First-principles data

crystal  symmetry  system  functional  remark  dissociative chemisorption energy of H2 with fragments on neighbouring sites at the r²SCAN level [eV]
SrCdGa3  I-4m2  (112) surface  DFT-r2SCAN  on (112), next to Cd, Ga and Sr  -0.47